Computed values

When Al4P3As (R3m) is calculated with PET-MAD-S 1.6 (machine-learned potential), the formation energy is -0.70 eV per atom. When NiPt₂IrSi₂ (#166) is calculated with PET-OMat-S (machine-learned potential), the formation energy is -0.15 eV per atom. We ran DFT-r2SCAN on TiBaO₂Te (#107) (remark: doubtful: it includes the strain energy of another functional's geometry) and found that its formation energy is -2.32 eV per atom. We ran DFT-PBE on Co₆MoZr (#25) and found that its formation energy is -0.08 eV per atom. We ran optB88-vdW on NiFe (R-3m) (remark: doubtful: it includes the strain energy of another functional's geometry) and found that its formation energy is 0.04 eV per atom. When RuTaCN (#156) is calculated with DFT-PBEsol, the formation energy is -0.21 eV per atom. We ran SevenNet-0 (machine-learned potential) on InSc₃N₄ (#12) (ordered C2/m structure with 46% unlike-atom pairs) and found that its formation energy is -1.42 eV per atom. We ran DFT-r2SCAN on Cd3SnS4 (Pm-3m) and found that its formation energy is -0.62 eV per atom. We ran PET-OMat-S (machine-learned potential) on GaBP2 (I212121) and found that its formation energy is -0.25 eV per atom. We ran DFT-PBEsol on TaCu (P4/nmm) (remark: doubtful: it includes the strain energy of another functional's geometry) and found that its formation energy is 0.15 eV per atom. We ran PBE+U on Bi₂Mn₃O₈ (#64) and found that its formation energy is -1.78 eV per atom. We ran DFT-PBEsol on NbTaCN (#25) (remark: doubtful: it includes the strain energy of another functional's geometry) and found that its formation energy is -0.95 eV per atom. We ran PET-OMat-S (machine-learned potential) on VNb₃Ti₂N₆ (#8) and found that its formation energy is -1.23 eV per atom. We ran DFT-r2SCAN on Nb₃TaSe₈ (#10) and found that its formation energy is -0.79 eV per atom. When MgKCsS₂ (#115) is calculated with PET-OMAD-S (machine-learned potential), the formation energy is -0.88 eV per atom. We ran SevenNet-l3i5 (machine-learned potential) on HfSiO4 (P-3m1) and found that its formation energy is -2.91 eV per atom. Experimentally, HfSiO4 (hafnon (zircon structure), I41/amd) has a formation enthalpy of -2050.6 kJ/mol (298 K, drop solution calorimetry).